Simulation summary

* LiMn₃O₆ in P2/m: r2SCAN+U E_f -1.9 eV atom⁻¹
* MnFe₂As₃ in P6₃/mmc: r2SCAN E_f -0.2 eV atom⁻¹
* Rb₄RuO₄ in C2/m: r2SCAN E_f -1.4 eV atom⁻¹
* Mg2Cu2AsP in P21/m: r2SCAN E_f -0.5 eV atom⁻¹
* Cr₃ReO₈ in Cmmm: r2SCAN E_f -2.1 eV atom⁻¹
* KBS₂O₈ in P1: HSE06 E_f -1.7 eV atom⁻¹
* MgFeRh₂ in Fm3̄m: r2SCAN E_f -0.4 eV atom⁻¹
* CsCuH₄ in I4/mcm: r2SCAN E_f 0.0 eV atom⁻¹
* Mg(SO₃F)₂·4H₂O in C2/m: r2SCAN+rVV10 E_f -1.5 eV atom⁻¹
* NaMn₂O₄ in Cmcm: r2SCAN+U E_f -1.9 eV atom⁻¹
* RbGdTe₄ in P4/nbm: r2SCAN+rVV10 E_f -1.1 eV atom⁻¹
* SrMnSi₂O₆ in C2/c: r2SCAN+U E_f -3.0 eV atom⁻¹